DFT results

bare anatase TiO2(101), reaction SiH(NMe2)3 → SiH(NMe2)2* + NMe2* (dissociative adsorption), 1.16 nm² cell / r²SCAN+rVV10 (remark: charges from the smooth valence density) / Bader partial charge q of the Ti reaction center in the transition state 2.30 e / Bader partial charge q of the O reaction center in the transition state -1.36 e / Bader partial charge q of the Si reaction center in the transition state 2.98 e / Bader partial charge q of the N reaction center in the transition state -1.27 e